DFT results

Task: estimate the r2SCAN meta-GGA result for AlZn<sub>4</sub>Ba<sub>2</sub>Ge<sub>3</sub> (space group P-4m2, no. 115).
Answer: mean net atomic charge of Ba from Bader analysis 1.21 e, mean net atomic charge of Zn from Bader analysis -0.10 e, mean net atomic charge of Al from Bader analysis 0.43 e and mean net atomic charge of Ge from Bader analysis -0.81 e

Q: What does r2SCAN+rVV10 give for FeCaSi (space group Cmme, no. 67)?
A: The mean net atomic charge of Ca from Bader analysis is 1.32 e, the mean net atomic charge of Fe from Bader analysis is -0.05 e and the mean net atomic charge of Si from Bader analysis is -1.28 e.

Q: What does r2SCAN meta-GGA give for Ba6CeO8 (space group Fm-3m)?
A: The mean net atomic charge of Ba from Bader analysis is 1.51 e, the mean net atomic charge of Ce from Bader analysis is 2.25 e and the mean net atomic charge of O from Bader analysis is -1.42 e.

Task: estimate the r2SCAN meta-GGA result for Ag<sub>7</sub>La<sub>3</sub>Si<sub>4</sub> (space group C2/m, no. 12).
Answer: mean net atomic charge of La from Bader analysis 1.55 e, mean net atomic charge of Ag from Bader analysis -0.36 e and mean net atomic charge of Si from Bader analysis -0.54 e

Task: estimate the r2SCAN meta-GGA result for AgPtPdB (space group R3m, no. 160).
Answer: mean net atomic charge of Pd from Bader analysis -0.07 e, mean net atomic charge of Pt from Bader analysis -0.43 e, mean net atomic charge of Ag from Bader analysis 0.08 e and mean net atomic charge of B from Bader analysis 0.42 e

Q: What does r2SCAN meta-GGA give for UAuSn (space group P63/mmc)?
A: The mean net atomic charge of U from Bader analysis is 1.46 e, the mean net atomic charge of Au from Bader analysis is -1.14 e and the mean net atomic charge of Sn from Bader analysis is -0.33 e.

Task: estimate the r2SCAN+rVV10 result for Ga<sub>2</sub>TeS<sub>2</sub> (space group I4<sub>1</sub>md, no. 109).
Answer: mean net atomic charge of Ga from Bader analysis 1.09 e, mean net atomic charge of Te from Bader analysis -0.44 e and mean net atomic charge of S from Bader analysis -0.88 e

Q: What does r2SCAN meta-GGA give for Ga<sub>2</sub>Cu<sub>4</sub>Sc<sub>3</sub> (space group P-3m1, no. 164)?
A: The mean net atomic charge of Sc from Bader analysis is 1.44 e, the mean net atomic charge of Cu from Bader analysis is -0.78 e and the mean net atomic charge of Ga from Bader analysis is -0.59 e.

Task: estimate the r2SCAN+U result for InMnFrF<sub>6</sub> (space group Imma, no. 74).
Answer: mean net atomic charge of Fr from Bader analysis 0.96 e, mean net atomic charge of Mn from Bader analysis 1.66 e, mean net atomic charge of In from Bader analysis 2.20 e and mean net atomic charge of F from Bader analysis -0.80 e

Task: estimate the r2SCAN meta-GGA result for Ti5AuGa2 (space group I4/mcm).
Answer: mean net atomic charge of Ti from Bader analysis 1.08 e, mean net atomic charge of Au from Bader analysis -2.35 e and mean net atomic charge of Ga from Bader analysis -1.48 e

Q: What does r2SCAN+rVV10 give for Cs<sub>3</sub>TeO<sub>4</sub>Cl (space group P-43m, no. 215)?
A: The mean net atomic charge of Cs from Bader analysis is 0.88 e, the mean net atomic charge of Te from Bader analysis is 3.08 e, the mean net atomic charge of Cl from Bader analysis is -0.82 e and the mean net atomic charge of O from Bader analysis is -1.22 e.

Task: estimate the r2SCAN meta-GGA result for Tl2U3O8(TeO3)2 (space group P-1).
Answer: mean net atomic charge of Tl from Bader analysis 0.86 e, mean net atomic charge of U from Bader analysis 3.05 e, mean net atomic charge of Te from Bader analysis 2.40 e and mean net atomic charge of O from Bader analysis -1.12 e

Task: estimate the r2SCAN meta-GGA result for Al<sub>4</sub>Ag<sub>6</sub>Ba (space group P-6m2, no. 187).
Answer: mean net atomic charge of Ba from Bader analysis 1.22 e, mean net atomic charge of Ag from Bader analysis -0.75 e and mean net atomic charge of Al from Bader analysis 0.82 e

Q: What does r2SCAN meta-GGA give for SnPtRhMg (space group I-4m2, no. 119)?
A: The mean net atomic charge of Mg from Bader analysis is 1.63 e, the mean net atomic charge of Rh from Bader analysis is -0.86 e, the mean net atomic charge of Pt from Bader analysis is -1.37 e and the mean net atomic charge of Sn from Bader analysis is 0.61 e.

Task: estimate the r2SCAN meta-GGA result for IrNi<sub>2</sub> (space group Cmcm, no. 63).
Answer: mean net atomic charge of Ni from Bader analysis 0.20 e and mean net atomic charge of Ir from Bader analysis -0.40 e

Q: What does r2SCAN meta-GGA give for SrY(BO3)2 (space group R-3, No. 148)?
A: The mean net atomic charge of Sr from Bader analysis is 1.70 e, the mean net atomic charge of Y from Bader analysis is 2.33 e, the mean net atomic charge of B from Bader analysis is 2.42 e and the mean net atomic charge of O from Bader analysis is -1.48 e.

Q: What does r2SCAN meta-GGA give for Sc2TaRh5B2 (space group P4/mbm)?
A: The mean net atomic charge of Sc from Bader analysis is 1.68 e, the mean net atomic charge of Ta from Bader analysis is 1.37 e, the mean net atomic charge of Rh from Bader analysis is -0.87 e and the mean net atomic charge of B from Bader analysis is -0.20 e.

Q: What does r2SCAN+rVV10 give for thorium diantimonide (space group P4/nmm, no. 129)?
A: The mean net atomic charge of Th from Bader analysis is 1.75 e and the mean net atomic charge of Sb from Bader analysis is -0.88 e.

Task: estimate the r2SCAN meta-GGA result for Ni<sub>4</sub>ErAs<sub>2</sub> (space group P4<sub>2</sub>/mnm, no. 136).
Answer: mean net atomic charge of Er from Bader analysis 1.65 e, mean net atomic charge of Ni from Bader analysis -0.05 e and mean net atomic charge of As from Bader analysis -0.72 e

Q: What does r2SCAN+rVV10 give for K2PbInBr5 (space group Cmc2_1, No. 36)?
A: The mean net atomic charge of K from Bader analysis is 0.85 e, the mean net atomic charge of Pb from Bader analysis is 1.19 e, the mean net atomic charge of In from Bader analysis is 0.72 e and the mean net atomic charge of Br from Bader analysis is -0.72 e.

Q: What does r2SCAN meta-GGA give for Sc<sub>3</sub>P (space group Cmcm, no. 63)?
A: The mean net atomic charge of Sc from Bader analysis is 0.80 e and the mean net atomic charge of P from Bader analysis is -2.39 e.

Q: What does r2SCAN meta-GGA give for RhPdSn (space group Pnma)?
A: The mean net atomic charge of Rh from Bader analysis is -0.49 e, the mean net atomic charge of Pd from Bader analysis is -0.32 e and the mean net atomic charge of Sn from Bader analysis is 0.81 e.

Task: estimate the r2SCAN meta-GGA result for Cu<sub>2</sub>Ir<sub>3</sub>RuB<sub>3</sub> (space group Amm2, no. 38).
Answer: mean net atomic charge of Ru from Bader analysis 0.10 e, mean net atomic charge of Ir from Bader analysis -0.34 e, mean net atomic charge of Cu from Bader analysis 0.17 e and mean net atomic charge of B from Bader analysis 0.19 e

Q: What does r2SCAN meta-GGA give for Zn<sub>4</sub>Rh<sub>2</sub>Y (space group P4<sub>2</sub>/mnm, no. 136)?
A: The mean net atomic charge of Y from Bader analysis is 1.78 e, the mean net atomic charge of Rh from Bader analysis is -1.15 e and the mean net atomic charge of Zn from Bader analysis is 0.13 e.